Calculated properties

crystal  symmetry  functional  remark  result
orthorhombic HfCu2Rb2S4  C222  GGA-PBEsol  doubtful  hole effective mass (harmonic mean over directions) 1.907 m_e
trigonal Na6OTe2  P-3m1  GGA-PBEsol  doubtful  hole effective mass (harmonic mean over directions) 1.024 m_e
tetragonal gallium orthoniobate  I-4  BLYP  doubtful  hole effective mass (harmonic mean over directions) 4.325 m_e
hexagonal ZnPbSSe  P63mc  GGA-PBEsol  doubtful  hole effective mass (harmonic mean over directions) 0.549 m_e
monoclinic Cd3PbTe4  Cm  GGA-PBEsol  -  hole effective mass (harmonic mean over directions) 0.540 m_e; Hill-averaged shear modulus G_H 7.88 GPa; Hill-averaged Young's modulus 21.70 GPa; VRH Poisson's ratio 0.377; longitudinal sound velocity v_l (polycrystalline) 2.496 km/s
orthorhombic Mg3PbSSe3  Pmm2  OFR2  doubtful  hole effective mass (harmonic mean over directions) 0.589 m_e
tetragonal Cd2GeS4  I-42m  GGA-PBEsol  -  hole effective mass (harmonic mean over directions) 0.879 m_e
tetragonal ordered Sc0.2In0.8N  I-4m2  GGA-PBEsol  doubtful: the gap is so narrow that the bands may be inverted  hole effective mass (harmonic mean over directions) 0.550 m_e
orthorhombic Tl3NaFr2Cl6  Amm2  HLE17  -  hole effective mass (harmonic mean over directions) 1.138 m_e
Bi4Se4I3Cl  Cm  r²SCAN+D3(BJ)  -  hole effective mass (harmonic mean over directions) 1.134 m_e; frequency of the highest optical mode at Γ in the computed cell 188.5 1/cm; ΔE_mix vs. P63mc BiSeI and P63mc BiSeCl 4.557 meV per atom
trigonal RhLiS2  P-3m1  GGA-PBEsol  -  hole effective mass (harmonic mean over directions) 1.148 m_e; Hill-averaged shear modulus G_H 41.09 GPa; Hill-averaged Young's modulus 104.3 GPa; C11 176.4 GPa; C12 62.73 GPa
MgZnHfTiN4  P2/m  N12  doubtful  hole effective mass (harmonic mean over directions) 0.784 m_e
trigonal Ta2PbBa3O9  P-3m1  OFR2  -  hole effective mass (harmonic mean over directions) 0.549 m_e
rhombohedral InSbGeS4  R3m  rVV10  -  hole effective mass (harmonic mean over directions) 0.710 m_e
monoclinic ZnPbBaO2Br2  Cm  r²SCAN+rVV10  -  hole effective mass (harmonic mean over directions) 1.559 m_e
tetragonal AuNa2H5  I4mm  PBEsol+D3  -  hole effective mass (harmonic mean over directions) 0.554 m_e; Hill-averaged shear modulus G_H 13.54 GPa; Hill-averaged Young's modulus 33.96 GPa; C11 38.96 GPa; C12 14.10 GPa
tetragonal Mg2CdSeTe2  I-4m2  r²SCAN  -  hole effective mass (harmonic mean over directions) 0.406 m_e
monoclinic Sc2SbAsSe6  Pm  r²SCAN  -  hole effective mass (harmonic mean over directions) 0.454 m_e; Hill-averaged shear modulus G_H 14.37 GPa; Hill-averaged Young's modulus 36.69 GPa; frequency of the highest optical mode at Γ in the computed cell 281.4 1/cm; ΔE_mix vs. P21/m ScAsSe3 and P21/m ScSbSe3 6.174 meV per atom; VRH Poisson's ratio 0.277
monoclinic Nb2TiBaO8  C2/m  r²SCAN  -  hole effective mass (harmonic mean over directions) 2.409 m_e
triclinic Ca2K2I5Br  P1  GGA-PBEsol  doubtful  hole effective mass (harmonic mean over directions) 1.377 m_e
monoclinic Cd2MgBe3Se6  C2  r²SCAN  -  hole effective mass (harmonic mean over directions) 0.395 m_e; frequency of the highest optical mode at Γ in the computed cell 493.8 1/cm; ΔE_mix vs. P-4m2 BeMgSe2 and P-4m2 BeCdSe2 -0.570 meV per atom
orthorhombic SnHfGe2O8  Cmmm  GGA-PBEsol  -  hole effective mass (harmonic mean over directions) 1.509 m_e; Hill-averaged shear modulus G_H 110.1 GPa; Hill-averaged Young's modulus 283.0 GPa; VRH Poisson's ratio 0.285; longitudinal sound velocity v_l (polycrystalline) 7.102 km/s
LuScIn2N4  Cmmm  r²SCAN  doubtful  hole effective mass (harmonic mean over directions) 0.512 m_e
monoclinic BiSbTe2S  P2/m  HSE06+D3(BJ)  doubtful: the gap is so narrow that the bands may be inverted  hole effective mass (harmonic mean over directions) 0.064 m_e
CsPbIrH6  P3m1  DFT-LDA  -  hole effective mass (harmonic mean over directions) 1.330 m_e
orthorhombic Mg3BaO4  Cmmm  r²SCAN  doubtful  hole effective mass (harmonic mean over directions) 1.056 m_e
Li3LuBr6  R3  r²SCAN  -  hole effective mass (harmonic mean over directions) 0.984 m_e
hexagonal BeLiAs  P63mc  GGA-PBEsol  -  hole effective mass (harmonic mean over directions) 0.228 m_e; Hill-averaged shear modulus G_H 63.27 GPa; Hill-averaged Young's modulus 147.6 GPa; C11 165.4 GPa; C12 45.03 GPa
Mg3Cd2HgS6  C2/m  HLE17  doubtful  hole effective mass (harmonic mean over directions) 1.290 m_e
monoclinic Ca3Ba3Se5S  Cm  HSE  -  hole effective mass (harmonic mean over directions) 0.492 m_e; ΔE_mix vs. R-3m BaCaS2 and R-3m BaCaSe2 3.870 meV per atom
tetragonal Ac2SeSBr2  P-4m2  GGA-PBEsol  -  hole effective mass (harmonic mean over directions) 0.770 m_e; Hill-averaged shear modulus G_H 15.72 GPa; Hill-averaged Young's modulus 42.54 GPa; C11 68.93 GPa; C12 52.47 GPa
chalcopyrite lithium selenogallate  -  SOGGA  -  hole effective mass (harmonic mean over directions) 0.430 m_e